Computed values

- P2S3 in Pnn2: HSE06 calculated least direct gap 2.84 eV
- In3AsSe3 in Cm: r2SCAN+rVV10 shear modulus 17 GPa, Young's modulus 43 GPa